Calculated properties

barium ruthenium zinc phosphide (BaRuZnP) in P4/nmm
functional: r²SCAN
states at the Fermi level: 0.45 per eV per atom

Y3NiIr2Al3 in P-62m, 193Ir Mössbauer spectrum
functional: r²SCAN
isomer shift against Ir metal (Ir): 2.01 mm/s

barium titanium arsenide (Ba3TiAs4) in Pnma
functional: r2SCAN+rVV10
electron mass (along b): 0.44 m_e
electron mass (along a): 1.8 m_e
electron mass (along c): 11 m_e

cesium plutonium fluoride (Cs2Pu2F7) in Cmmm
functional: r²SCAN
magnetisation: 0.54 T
spin polarisation at Fermi level: 98 %

thallium dysprosium gallium iodide (Tl2DyGaI6) in R3
functional: r2SCAN+rVV10 shifted to the HSE06 gap
remark: 4f levels left out
onset of direct absorption at 1 per μm: 3.34 eV
calculated onset above band gap: 0.15 eV
onset of direct absorption at 10 per μm: 3.46 eV
direct absorption at 589 nm: 0.00 per μm
efficiency of an ideal solar cell 0.5 μm thick by direct absorption: 2.0 %

intermetallic BaLaPt2 in P4/mmm
functional: r²SCAN
colour CIELAB (L*): 75
colour CIELAB (a*): 2
colour CIELAB (b*): -1
colour CIELAB (C*): 3

intermetallic SrLa2Au in P4mm
functional: r²SCAN
remark: metallic, and in good metals electrons carry most of the heat
bulk over shear modulus: 1.63
longitudinal sound speed: 2.67 km/s
transverse sound speed: 1.55 km/s
mean sound speed: 1.72 km/s
Debye temperature: 156 K
minimum lattice thermal conductivity: 0.30 W/(m K)

intermetallic Cr2MnFeAl2 in P4mm
functional: r²SCAN
energy of formation: -0.08 eV/atom

rubidium silver strontium iodide (RbAgSrI4) in P21/m
functional: r2SCAN+rVV10
field gradient Vzz (Sr): -3.83 ×10²¹ V/m²
field gradient's asymmetry (Sr): 0.98
quadrupole coupling size (Sr): 28.3 MHz
highest NQR line (Sr): 4.32 MHz

barium indium neptunium bromide (BaInNpBr6) in P-31c
functional: r2SCAN+U
volume: 41.4 Å³/atom

intermetallic BaIn6 in P4/nbm
functional: r²SCAN
unscreened plasma energy of free electrons: 3.66 eV
least unscreened plasma energy over polarisations: 2.40 eV
lowest plasmon: 10.50 eV
plasmonic quality −ε1/ε2 at 633 nm: 0.11
sunlight absorbed by an opaque piece: 35 %
daylight through a 10 nm film: 14 %

promethium bismuth oxide (PmBiO4) in C2/c
functional: r²SCAN
electron mass (at 5° from c): 0.32 m_e
electron mass (along b): 0.43 m_e
electron mass (at 5° from the normal to the bc plane): 0.47 m_e